Interstitial O in MgO in Fm-3m (charge +1, spin 1/2, about C2h symmetry, nucleus: Mg with 6 O at 1.97 to 2.12 Å, 2.12 Å from the atom with the most spin, mean of 2 alike) was studied in r2SCAN on HSE06 geometries, where its quadrupole coupling eQVzz/h of ²⁵Mg equals 2.19 MHz and its net spin on the atom (in its Voronoi cell) equals 0.002 electrons.
Within DFT-HSE06, the complex formed by a magnesium-on-silicon substitution and an interstitial hydrogen atom in 4H-silicon carbide in P6_3mc (4H polytype, charge 0, spin 1/2, on the quasi-cubic site of Si, about C1 symmetry, nucleus: Mg with 1 H at 1.75 Å and 5 C at 2.00 to 2.60 Å, part of the defect, 2.07 Å from the atom with the most spin) (remark: the sign means little, as η is near 1) is found to have a quadrupole coupling eQVzz/h of ²⁵Mg of -22.6 MHz and a field-gradient asymmetry η of 1.
Magnesium at a substitutional site in diamond cubic silicon in Fd-3m (charge +1, spin 3/2, about Td symmetry, nucleus: Mg with 4 Si at 2.59 to 2.62 Å, part of the defect and with the most spin) was studied in PBEsol on HSE06 geometries (remark: a mean over unlike nuclei or directions), where its quadrupole coupling eQVzz/h of ²⁵Mg equals 0.00 MHz and its net spin on the atom (in its Voronoi cell) equals 0.243 electrons.
The complex formed by a magnesium-on-silicon substitution and an interstitial fluorine atom in low quartz (silica) (charge -2, spin 1/2, about C1 symmetry, nucleus: Mg with 4 O at 1.89 to 2.19 Å and 1 F at 2.09 Å, part of the defect, 2.19 Å from the atom with the most spin) was studied in DFT-HSE06, where its quadrupole coupling eQVzz/h of ²⁵Mg equals 12.7 MHz, its field-gradient asymmetry η equals 0.07, its net spin on the atom (in its Voronoi cell) equals 0.002 electrons and its net s spin on the atom (in its PAW sphere) equals -0.001 electrons.
Mg on C's site in C in Fd-3m (charge 0, spin 1, about C3v symmetry, nucleus: Mg with 12 C at 1.83 to 2.56 Å, part of the defect, 1.86 Å from the atom with the most spin) was studied in r2SCAN on HSE06 geometries, where its quadrupole coupling eQVzz/h of ²⁵Mg equals -27.5 MHz and its net spin on the atom (in its Voronoi cell) equals 0.121 electrons.
Within r2SCAN on HSE06 geometries, Mg on Sn's site in rutile SnO2 in P42/mnm (charge 0, spin 1, about C2v symmetry, nucleus: Mg with 6 O at 2.01 to 2.22 Å, part of the defect, 2.22 Å from the atom with the most spin) is found to have a quadrupole coupling eQVzz/h of ²⁵Mg of 6.77 MHz and a net spin on the atom (in its Voronoi cell) of -0.009 electrons.
A magnesium-on-gallium substitution in beta-gallium oxide (charge +1, spin 1, on the Ga site with 6 O at a mean 2.00 Å, about C1 symmetry, nucleus: Mg with 6 O at 1.99 to 2.15 Å, part of the defect, 2.15 Å from the atom with the most spin) was studied in PBEsol on HSE06 geometries, where its quadrupole coupling eQVzz/h of ²⁵Mg equals 4.12 MHz and its net spin on the atom (in its Voronoi cell) equals -0.005 electrons.
A magnesium-on-titanium substitution in tetragonal strontium titanate in I4/mcm (charge -1, spin 1/2, about C1 symmetry, nucleus: Mg with 6 O at 2.02 to 2.10 Å, part of the defect, 2.1 Å from the atom with the most spin) was studied in DFT-HSE06 (remark: this charge is never the stable one; some of the distortion may be the host's own), where its quadrupole coupling eQVzz/h of ²⁵Mg equals 3.46 MHz, its field-gradient asymmetry η equals 0.31, its net spin on the atom (in its Voronoi cell) equals 0.003 electrons and its net d spin on the atom (in its PAW sphere) equals 0.001 electrons.